DFT results

Formula  System  Functional  Remark  Result
InGaZnO$_{4}$ in the amorphous phase  Zn atom (bonded to 5 O; 2.25 Å from the defect) at interstitial H (charge +1; as a hydroxyl; nearest metals Zn at 2.2 Å, Ga at 2.3 Å, In at 2.4 Å, In at 2.6 Å and Zn at 2.7 Å)  HSE06 on r2SCAN geometries  such values missed their lab check; a learned potential made the glass; the sign means little, as η is near 1  quadrupole coupling C_Q of ⁶⁷Zn 21.7 MHz
α-cristobalite SiO$_{2}$(101) slab terminated by 4.9 single Si–OH groups per nm² of surface  etch step (*O)2SiF2 + H2(g) → (*O)SiHF2 + *OH (H2 breaking the Si-O back bond; once the site has reacted with 1 HF), lateral cell size: 1.63 nm²  r2SCAN+rVV10  -  highest occupied level of the slab (before the step, relative to vacuum) -8.20 eV; lowest unoccupied level of the slab (before the step, relative to vacuum) -1.59 eV; change in the cell's outward dipole (at the transition state, from the surface before the step) -0.25 e Å